Lu4CS3 [Cmmm]
functional: PET-OMAD-S (machine-learned potential)
θD^el: 296.8 K

Nb3TiC2Sn2 [P3m1], neutral C vacancy (next to 6 Nb), 32-atom cell
functional: r²SCAN
average nearest-neighbor outward relaxation at the defect site: -0.031 Å
largest displacement magnitude among host-lattice atoms: 0.047 Å

Al4P3As [Amm2], neutral P-on-Al antisite (site 1 of 5), 32-atom cell, from the pure elements
functional: GGA-PBEsol
defect formation enthalpy ΔHf: 2.84 eV

ZrRuCoGa [F-43m]
functional: HSE
remark: doubtful: it includes the strain energy of another functional's geometry
E_form: -0.57 eV per atom

Al8 As4 Ga1 In1 Sb6 [Pm]
functional: DFT-LDA
enthalpy of mixing ΔH_mix from the R3m end members InAl4As2Sb3 and GaAl4As2Sb3: 0.334 meV/atom

F8 Mg1 Sr1 Zn2(100) surface [Cmmm], 10.1 Å thick film
functional: GGA-PBEsol
ionization potential (IP): 8.34 eV

Cu1 In1 S3 Sr1 [Cmcm], Br_S (5-fold site), substitution level 1/18
functional: GGA-PBEsol
energy of substitution: 0.08 eV

germanium [P-3m1], Be_Ge, substitution level 1/36
functional: r²SCAN
lattice parameter along the a axis: 3.969 Å
c: 6.582 Å
⟨dNN⟩ (dopant site, 4-fold coordination): 2.256 Å

Al2 S1 Se2 [I4_1md], P_S, substitution level 1/6
functional: MACE-MPA-0 (machine-learned potential)
energy of substitution: 1.98 eV

InAlS3 [C2/m], neutral Al-on-In antisite, 30-atom cell
functional: M05
calculated maximum bandgap in the neighbourhood of the Fermi energy: 3.249 eV
calculated electronic gap between occupied and empty levels: 3.249 eV

Ag4 Zn1 [C2/m], Cu_Ag, substitution level 1/24
functional: GGA-PBEsol
mean density of states in a window of roughly ±0.4 eV centred on EF: 0.273 states/eV per atom

Ca1 O9 Ru2 Sr3 [P2_1/c], Ba_Sr (site 3 of 3), substitution level 1/12
functional: r²SCAN
remark: not the ground state
lattice parameter along the a axis: 14.09 Å
cell parameter along the b axis: 5.718 Å
c: 9.890 Å
⟨dNN⟩ (dopant site, 8-fold coordination): 2.795 Å
ΔV/V (per-atom volumes): 0.590 %